First-principles data

r2SCAN meta-GGA predicts that triclinic Rb$_{5}$GeO$_{3}$(NH)(NH$_{2}$) (P$\bar{1}$, triclinic) (gap: HSE06, wavelength: 589, thickness: 500) has a computed Kane energy at the minimum direct band gap of 0.00 eV.